DFT results

We ran r2SCAN+rVV10 on the reaction Zn-O + H2 → Zn-H + H-O of one molecule with one Zn-O bond in amorphous ZnSnO3 (at one 2.07 Å bond picked for a low transition state, with the attacked Zn bonded to 4 O, and the leaving O to 3 Zn and 1 Sn at angles of 97°, 111° and 125° to the bond, before the molecule comes) (remark: a learned potential made the glass) and found that its Bader charge on the attacked Zn atom is 1.32 e and its Bader charge of the leaving oxygen is -1.26 e.